Simulation summary

1. BaPdZn$_{2}$ (Cmcm): GGA-PBEsol mean atomic volume 22.5 Å3/atom